orthorhombic SrIrH₇ (No. 18) by r2SCAN+rVV10 => dS/dΩ of the strongest Raman line within 1500–3000 cm⁻¹ 1453.3 10⁻⁹ per cm and steradian
tetragonal CsAlH₄ (No. 141) by r2SCAN+rVV10 => dS/dΩ of the strongest Raman line within 1500–3000 cm⁻¹ 398.8 10⁻⁹ per cm and steradian